crystal; symmetry; functional; result
V3WRu2; P4/mmm; r2SCAN; "L* (CIELAB colour) 82; CIELAB a* 0.00; CIELAB yellow-blue coordinate b* -1; colour coordinate C* (CIELAB) 1"
La2RuIrIn4; Amm2; r2SCAN; "mean net atomic charge of La from Bader analysis 1.35 e; mean net atomic charge of Ru from Bader analysis -1.08 e; mean net atomic charge of Ir from Bader analysis -1.54 e; mean net atomic charge of In from Bader analysis -0.02 e"